Calculated properties

Q: What does r²SCAN+rVV10 give for Fe_i in ordered Mg0.2Zn0.8Te (#156)?
A: The change of the cell's net moment with one Fe atom added is 2 μB.

Task: estimate the r²SCAN result for interstitial Fe in Nb2RuB2 (P4/mnc).
Answer: change of the cell's net moment with one Fe atom added 0.00 μB